Computed values

Calculations on orthorhombic Al1 As6 Ga3 In2 (#21) (biaxially strained by -1.5% in the (001) plane) with HSE06 yield a calculated E_g^dir of 1.182 eV, an energy difference ΔE with respect to the unstrained lattice of 3.987 meV per atom and a mean in-plane stress σ_∥ (positive = tensile) of -1.261 GPa. Calculations on FeCo3Pt (P21/m) (-1.5% biaxial strain in the (001) plane) with HISS yield a calculated energy gap of 0.00 eV. Calculations on trigonal Pt1 Se6 Sn1 V1 (#156) with r²SCAN+rVV10 yield a magnetic moment per atom of 0.14 μB/atom. With HSE06, we obtain for rhombohedral Na1 S4 U1 (#166) a near-Fermi-level density of states (DOS, window half-width ≈ 0.2 eV) of 0.601 states/eV per atom. With PBEsol, we obtain for orthorhombic Al2 Co1 Cr1 Pt2 Ti2 (#47) a near-Fermi-level density of states (DOS, window half-width ≈ 0.2 eV) of 0.453 states/eV per atom, a DOS spin polarization near E_F of 13.76 % and a maximum spin magnetic moment on a single atom of 0.731 Bohr magnetons. With TM, we obtain for MgHg6S7 (R3m) (remark: doubtful: it includes the strain energy of another functional's geometry) an enthalpy of formation of -0.31 eV per atom. Calculations on rhombohedral Ag3 S3 Te1 V1 (#160) with HSE06 yield an atomic volume of 28.8 A^3/atom. Calculations on trigonal V2 W7 (#164) with PBEsol yield an enthalpy of formation of -0.08 eV per atom.